Calculated properties

Compound; Space group; Method; ΔH_f [eV/atom]; experimental value
Ba2Gd2Cu2Ti2O11; Pmc21; r²SCAN+U; -2.97; -
Na2Ni2Co3AlO12; C2/m; DFT (r2SCAN); -1.54; -
CaCu3Se3 (calcium copper selenide); P63/mmc; r²SCAN+rVV10; -0.74; -
In2Te (indium telluride); P4/nmm; r²SCAN+rVV10; -0.18; In2Te (phase not stated): formation enthalpy = -19.1 kcal/mol (298 K)
Sc2Hf5N8 (scandium hafnium nitride); I4/mmm; DFT (PBEsol); -1.87; -
scheelite-type LuVO4; I41/a; hybrid DFT (HSE06); -3.05; -
Ag3CuI4 (silver copper iodide); P-43m; r²SCAN+rVV10; -0.22; -
Y2ThSi12O4; R-3m; DFT (r2SCAN); -1.39; -
Ca2(O2)F2; P-1; r²SCAN+rVV10; -3.23; -
chalcopyrite MgSiN2; I-42d; DFT (r2SCAN); -1.34; -
Sr4BiAsO; I4mm; r²SCAN+rVV10; -1.81; -
AcNb2O6 (actinium niobium oxide); P4/mmm; DFT (r2SCAN); -3.20; -
Li4Bi3; Immm; vdW-DF3-opt2; -0.41; -
AlTe; P63/mmc; r²SCAN+rVV10; -0.44; -
LiLaMg2; F-43m; DFT (r2SCAN); -0.09; -
KCoMn2O6 (potassium cobalt manganese oxide); P-31m; r²SCAN+U; -1.81; -